Crystal	Case	Method	Remark	Newly formed Si-O bond length in the product [Å]
amorphous SiO2 with 4.1 OH per nm²	reaction O-H* + SiH2I2 → O-SiHI2* + H2, 1.45 nm² cell	r²SCAN+rVV10	one patch of a glass that a learned potential made; the slab has a lower form	1.64